Calculated properties

Task: estimate the r²SCAN result for CoSrN (Cmcm, #63).
Answer: energy of the lowest non-altermagnetic order relative to the lowest altermagnetic order -29.5 meV per magnetic atom

Task: estimate the r²SCAN+rVV10 result for Au$_3$Ba$_4$Ra$_2$Sb$_3$(01$\bar{1}$3) (P$\bar{3}$m1, #164).
Answer: surface energy 0.60 J/m^2

Q: What does r²SCAN give for AlWCa$_2$ (Pmma, #51) (remark: the magnetic order is undecided)?
A: The magnetic moment is 0.02 μB/atom.

Q: What does r²SCAN give for TiRu2O6 (P21/c)?
A: The formation energy is -1.87 eV per atom.

Task: estimate the PET-OMat, harmonic, on a structure that the potential relaxed and DFT didn't result for Fe$_6$SrSb (P$\bar{1}$, #2).
Answer: frequency of the softest zone-centre optic mode with a machine-learning interatomic potential (negative when imaginary) 15 cm⁻¹, highest zone-centre mode wavenumber from an ML force field neglecting LO/TO splitting 294 cm⁻¹, lowest vibrational wavenumber among modes that double the unit cell (machine-learned force field, negative when imaginary) 6 cm⁻¹, frequency of the most unstable phonon mode with a machine-learned interatomic potential (negative, or 0 if all modes are stable) 0 cm⁻¹, highest phonon frequency from a machine-learned interatomic potential 302 cm⁻¹ and ⟨ω$_{ph}$⟩ (ML potential) 184 cm⁻¹

Q: What does r²SCAN give for Ga$_7$B$_3$ (P$\bar{1}$, #2)?
A: The volumetric mass density is 5.24 g/cm3, the E$_{compound}$ − E$_{competing}$ phases is 75 meV atom⁻¹, the cohesive energy (E$_{coh}$) is 3.77 eV per atom and the Fermi-level density of states is 0.19 per eV per atom.

Q: What does r²SCAN give for TiRh$_4$Sc$_3$Te$_4$ (P$\bar{4}$3m, #215)?
A: The volume is 20.4 Å^3/atom.

Task: estimate the r²SCAN result for Ga$_5$ScAs (P4/mmm, #123).
Answer: volume 18.4 Å^3/atom